Computed values

Within harmonic transition-state theory on rev-vdW-DF2, the reaction Ti(N(CH3)2)3(Cp)* → Ti(N(CH3)2)3* + (Cp)* on Si-terminated C54-TiSi2(111) precovered with 13.2 H per nm² (slab area 1.82 × 10⁻¹⁴ cm² per cell) (remark: this method missed its lab check on clean surfaces' barriers; the surface itself rearranges; counts from the reactant's rearranged layer; the top may be too high, as its layer is in a higher form than the reactant's; the search may have missed a lower arrangement of the layer; may include a further rebuilding of the surface; may be too fast, as any rise to the separated fragments isn't counted) is found to have a log10 of the reaction probability per collision from the gas (300 °C, if the layer doesn't block it) of -12.8.
the reaction Rh(cod)(Cp)* → Rh(cod)* + (Cp)* on Rh(111) precovered with 7.6 CO per nm² (1.57 nm² cell, cod: 1,5-cyclooctadiene) was studied in harmonic transition-state theory on optB88-vdW//rev-vdW-DF2 (remark: the same calculation in rev-vdW-DF2 missed its lab check on clean surfaces' barriers; the path may rise further; any barrier to entering the layer is left out; only an estimate, as no saddle converged; may be too fast, as any rise to the separated fragments isn't counted), where its log10 of the reaction probability per collision from the gas (300 °C, if the layer doesn't block it) equals 0.0.
SiH4(a) → SiH3(a) + H(a) on Si-terminated CoSi2(111) predosed to a coverage of 9.9 Cl atoms/nm² (slab area 1.12 × 10⁻¹⁴ cm² per cell) was studied in harmonic transition-state theory on optB88-vdW//rev-vdW-DF2 (remark: the same calculation in rev-vdW-DF2 missed its lab check on clean surfaces' barriers; the layer has a lower arrangement that the search missed; the surface itself rearranges; the layer rearranges into a higher form than its reference, and a lower one may exist; may include a further rebuilding of the surface), where its log10 of the reaction probability per collision from the gas (300 °C, if the layer doesn't block it) equals -11.2.
Within harmonic transition-state theory on RPBE//rev-vdW-DF2, the reaction Ru(tmm)(CO)3* → Ru(CO)3* + tmm* on Ru(10-15) precovered with 8.9 CO per nm² (1.69 nm² cell, tmm: trimethylenemethane) (remark: the saddle has no imaginary mode on a rigid slab; may be too fast, as any rise to the separated fragments isn't counted) is found to have a log10 of the reaction probability per collision from the gas (300 °C, if the layer doesn't block it) of -24.9.
the reaction Cu(hfac)2* → Cu(CF3C(O)CC(CF3)O)(hfac)* + H* on Al-terminated θ-CuAl2(001) precovered with 1.6 CH3CH(CH2)CH3 per nm² (1.83 nm² cell, hfac: hexafluoroacetylacetonate) was studied in harmonic transition-state theory on r2SCAN+rVV10//rev-vdW-DF2 (remark: the same calculation in rev-vdW-DF2 missed its lab check on clean surfaces' barriers; the layer has a lower arrangement that the search missed; the surface itself rearranges; the layer rearranges into a lower form than its reference; may be too fast, as any rise to the separated fragments isn't counted), where its log10 of the reaction probability per collision from the gas (300 °C, if the layer doesn't block it) equals 0.0.
the reaction CH3CH2OH* → CH2CH2OH* + H* on Mo(110) precovered with 10.7 O per nm² (1.12 nm² cell) was studied in harmonic transition-state theory on RPBE//rev-vdW-DF2 (remark: the layer has a lower arrangement that the search missed; the layer rearranges into a higher form than its reference, and a lower one may exist; any barrier to entering the layer is left out), where its log10 of the reaction probability per collision from the gas (300 °C, if the layer doesn't block it) equals -14.0.
Within harmonic transition-state theory on RPBE//rev-vdW-DF2, the Si2H6* → 2SiH3* step on Si-terminated TaSi2(10-12) + 15.7 F/nm² (slab area 1.53 × 10⁻¹⁴ cm² per cell) (remark: the layer has a lower arrangement that the search missed; the barrier may be too high, as the path starts above the reactants' lowest state; the surface itself rearranges; counts from the reactant's rearranged layer; the top may be too high, as its layer is in a higher form than the reactant's; the search may have missed a lower arrangement of the layer; may include a further rebuilding of the surface; a lower path, on which other bonds change too, may exist) is found to have a log10 of the reaction probability per collision from the gas (300 °C, if the layer doesn't block it) of -26.8.
the reaction Ir(C2H4)2(acac)* → Ir(CH3C(O)CC(CH3)O)(C2H4)2* + H* on Ir(111) precovered with 5.0 C2H5 per nm² (1.61 nm² cell, acac: acetylacetonate) was studied in harmonic transition-state theory on r2SCAN+rVV10//rev-vdW-DF2 (remark: the same calculation in rev-vdW-DF2 missed its lab check on clean surfaces' barriers; the barrier may be far too high, as the top wasn't joined to the reactant; any barrier to entering the layer is left out; no saddle, as the path falls straight to the products; may be too fast, as any rise to the separated fragments isn't counted), where its log10 of the reaction probability per collision from the gas (300 °C, if the layer doesn't block it) equals -16.8.
the reaction RuF5* → RuF4* + F* on Al-terminated RuAl(100) precovered with 22.3 Ru per nm² (1.07 nm² cell) was studied in harmonic transition-state theory on rev-vdW-DF2 (remark: this method missed its lab check on clean surfaces' barriers; the layer has a lower arrangement that the search missed; counts from the reactant's rearranged layer; the layer is metastable; may be too fast, as any rise to the separated fragments isn't counted; further bonds break past the saddle), where its log10 of the reaction probability per collision from the gas (300 °C) equals 0.0.
the reaction AlH3(N(CH3)3)* → AlH3* + N(CH3)3* on Al/Ni-terminated NiAl(110) precovered with 3.0 (EtCp) per nm² (slab area 1.64 × 10⁻¹⁴ cm² per cell) was studied in harmonic transition-state theory on rev-vdW-DF2 (remark: this method missed its lab check on clean surfaces' barriers; the layer rearranges into a higher form than its reference, and a lower one may exist; any barrier to entering the layer is left out; only an estimate, as no saddle converged; may be too fast, as any rise to the separated fragments isn't counted), where its log10 of the reaction probability per collision from the gas (300 °C, if the layer doesn't block it) equals -2.6.
the reaction Ni(dmap)2* → Ni(CH3N(CH3)CHCH(CH3)O)(dmap)* + H* on Ni/Si-terminated NiSi(111) precovered with 5.2 Cl per nm² (1.54 nm² cell, dmap: 1-dimethylamino-2-propoxide) was studied in harmonic transition-state theory on RPBE//rev-vdW-DF2 (remark: the layer rearranges into a higher form than its reference, and a lower one may exist; the search may have missed a lower arrangement of the layer; may be too fast, as any rise to the separated fragments isn't counted), where its log10 of the reaction probability per collision from the gas (300 °C, if the layer doesn't block it) equals -20.7.
Within harmonic transition-state theory on r2SCAN+rVV10//rev-vdW-DF2, dissociation of adsorbed SiH2I2 into SiH2I* and I* on Si-terminated NbSi2(10-12) bearing 7.8 CH3O per nm² (slab area 1.53 × 10⁻¹⁴ cm² per cell) (remark: the same calculation in rev-vdW-DF2 missed its lab check on clean surfaces' barriers; the saddle has no imaginary mode on a rigid slab; the surface itself rearranges; the layer rearranges into a higher form than its reference, and a lower one may exist; any barrier to entering the layer is left out) is found to have a log10 of the reaction probability per collision from the gas (300 °C, if the layer doesn't block it) of -27.4.
Within harmonic transition-state theory on r2SCAN+rVV10//rev-vdW-DF2, the reaction HBr* → Br* + H* on Al-terminated Al3Ti(110) precovered with 8.6 Br per nm² (1.4 nm² cell) (remark: the same calculation in rev-vdW-DF2 missed its lab check on clean surfaces' barriers; the layer has a lower arrangement that the search missed; the surface itself rearranges; counts from the reactant's rearranged layer; may include a further rebuilding of the surface) is found to have a log10 of the reaction probability per collision from the gas (300 °C, if the layer doesn't block it) of -8.9.
dissociation of adsorbed Al(CH3)2Cl into Al(CH3)2* and Cl* on Al-terminated Al3Ta(110) bearing 8.6 CH3O per nm² (slab area 1.4 × 10⁻¹⁴ cm² per cell) was studied in harmonic transition-state theory on rev-vdW-DF2 (remark: this method missed its lab check on clean surfaces' barriers; the layer has a lower arrangement that the search missed; the saddle has no imaginary mode on a rigid slab; the surface itself rearranges; the layer rearranges into a higher form than its reference, and a lower one may exist; may be too fast, as any rise to the separated fragments isn't counted), where its log10 of the reaction probability per collision from the gas (300 °C, if the layer doesn't block it) equals -22.2.
surface Ru(CO)4 splitting into Ru(CO)3 and CO, all adsorbed, on Ru/Si-terminated CsCl-type RuSi(110) precovered with 14.4 Si per nm² (slab area 0.97 × 10⁻¹⁴ cm² per cell) was studied in harmonic transition-state theory on RPBE//rev-vdW-DF2 (remark: may be too fast, as any rise to the separated fragments isn't counted), where its log10 of the reaction probability per collision from the gas (300 °C) equals -4.8.
the reaction Si2Cl6* → SiCl2SiCl3* + Cl* on Ni-terminated δ-Ni2Si(100) (axes b < a < c) precovered with 1.9 CH2CHCH2 per nm² (1.05 nm² cell) was studied in harmonic transition-state theory on r2SCAN+rVV10//rev-vdW-DF2 (remark: the same calculation in rev-vdW-DF2 missed its lab check on clean surfaces' barriers; any barrier to entering the layer is left out; the saddle is mainly another motion than the bond's breaking; may be too fast, as any rise to the separated fragments isn't counted), where its log10 of the reaction probability per collision from the gas (300 °C, if the layer doesn't block it) equals 0.0.